When a sheet of In6Se5S (+2% biaxial strain in its plane) is calculated with PET-MAD-S 1.6 (machine-learned potential), the energy relative to the unstrained cell is 5.885 meV/atom and the mean in-plane stress, positive in tension is 1.294 N/m.

We ran DFT-PBEsol on LaO₄ScZn (I4mm, no. 107) and found that its calculated smallest direct gap is 1.463 eV.

When ordered Sn₀.₁₂₅Si₀.₈₇₅C (P3m1, no. 156) (+0.8% biaxial strain parallel to (0001)) is calculated with DFT-r2SCAN, the energy relative to the unstrained cell is 2.360 meV/atom and the mean in-plane stress, positive in tension is 4.348 GPa.

When cubic pyrochlore Nb₂O₇Pb₂ (ε_biax = -2.4% in the (001) plane, all other strains zero) is calculated with HSE06@PBE, the calculated band gap is 2.36 eV.